Simulation summary

When lead barysilite (Pb3Si2O7) is calculated with DFT (r2SCAN), the calculated E_g^dir (with SOC) is 3.03 eV.
We ran DFT (r2SCAN) on Na2Pb2(CO3)3 (space group Amm2) and found that its calculated E_g^dir (with SOC) is 3.96 eV.
We ran r²SCAN+rVV10 on monoclinic Na5AuSe12 (space group P21) and found that its calculated E_g^dir (with SOC) is 1.19 eV.
When monoclinic Rb2K3NaI6 (space group C2/m) is calculated with r²SCAN+rVV10, the calculated E_g^dir (with SOC) is 4.08 eV.
When orthorhombic Ba2BiAlTe5 (space group Cmc21) is calculated with r²SCAN+rVV10, the calculated E_g^dir (with SOC) is 1.15 eV.
We ran r²SCAN+rVV10 on monoclinic K2HfSnS4 (space group P2/m) and found that its calculated E_g^dir (with SOC) is 0.35 eV.
When monoclinic C8H8Cl2Pt (space group P21/c) is calculated with r²SCAN+rVV10, the calculated E_g^dir (with SOC) is 2.67 eV.
We ran r²SCAN+rVV10 on Cs2HgGeCl6 (space group Fm-3m) and found that its calculated E_g^dir (with SOC) is 1.69 eV.
We ran DFT (r2SCAN) on Li2CaSnF8 (space group I-4) and found that its calculated E_g^dir (with SOC) is 5.97 eV.
We ran r²SCAN+rVV10 on Pb6SeS5 (space group C2/m) and found that its calculated E_g^dir (with SOC) is 0.09 eV.
When triclinic Ra2As6O11 (space group P1) is calculated with DFT (r2SCAN), the calculated E_g^dir (with SOC) is 3.82 eV.
We ran r²SCAN+rVV10 on PbReO4Cl (space group C2/m) and found that its calculated E_g^dir (with SOC) is 3.15 eV.
We ran DFT (r2SCAN) on orthorhombic Li3IrH4 (space group Cmcm) and found that its calculated E_g^dir (with SOC) is 0.28 eV.
When rhombohedral Bi6TeO12 (space group R-3) is calculated with DFT (r2SCAN), the calculated E_g^dir (with SOC) is 2.90 eV.
We ran r²SCAN+rVV10 on rhombohedral K3SbSe4 (space group R3c) and found that its calculated E_g^dir (with SOC) is 1.71 eV.
We ran r²SCAN+rVV10 on monoclinic CsAgTe2 (space group C2/m) and found that its calculated E_g^dir (with SOC) is 0.45 eV.
When Sn3S2Cl2 (space group C2/m) is calculated with r²SCAN+rVV10, the calculated E_g^dir (with SOC) is 1.41 eV.
When rhombohedral HgInSCl (space group R3m) is calculated with r²SCAN+rVV10, the calculated E_g^dir (with SOC) is 1.61 eV.
We ran r²SCAN+rVV10 on monoclinic Rb2KPaS4 (space group P2/m) and found that its calculated E_g^dir (with SOC) is 1.74 eV.
We ran DFT (r2SCAN) on half-Heusler HfRhAs and found that its calculated E_g^dir (with SOC) is 0.69 eV.
We ran DFT (r2SCAN) on orthorhombic Li8Sb2Se (space group Immm) and found that its calculated E_g^dir (with SOC) is 1.11 eV.
We ran DFT (r2SCAN) on ZnTiSb(PO4)3 (space group R3c) and found that its calculated E_g^dir (with SOC) is 1.53 eV.
When monoclinic BiAsN (space group C2/m) is calculated with r²SCAN+rVV10, the calculated E_g^dir (with SOC) is 0.33 eV.
When monoclinic Cs3Ac2ScS6 (space group C2/m) is calculated with r²SCAN+rVV10, the calculated E_g^dir (with SOC) is 2.61 eV.
When trigonal WMoTe2Se2 (space group P3m1) is calculated with r²SCAN+rVV10, the calculated E_g^dir (with SOC) is 0.95 eV.
When hexagonal La3AuGeSe7 (space group P63) is calculated with r²SCAN+rVV10, the calculated E_g^dir (with SOC) is 1.53 eV.
When trigonal LiTl2IrCl6 (space group P-3m1) is calculated with r²SCAN+rVV10, the calculated E_g^dir (with SOC) is 2.05 eV.
We ran r²SCAN+rVV10 on trigonal NaAgHfCl6 (space group P-31c) and found that its calculated E_g^dir (with SOC) is 3.27 eV.
When rhombohedral RbK2Cu3Sb2 (space group R-3m) is calculated with r²SCAN+rVV10, the calculated E_g^dir (with SOC) is 1.29 eV.
We ran DFT (r2SCAN) on monoclinic BaLa2(Te3O8)(TeO3)2 (space group C2/c) and found that its calculated E_g^dir (with SOC) is 3.90 eV.
We ran r²SCAN+rVV10 on orthorhombic YAuSnSe3 (space group Pnma) and found that its calculated E_g^dir (with SOC) is 0.59 eV.
We ran DFT (r2SCAN) on tetragonal YAgTe2O8 (space group I-4) and found that its calculated E_g^dir (with SOC) is 1.09 eV.